Simulation summary

## GeO8SiSn2 in No. 65, neutral missing O atom (next to 1 Si and 2 Sn), relative to the pure elements, supercell of 24 atoms
PBE results
formation energy: 3.38 eV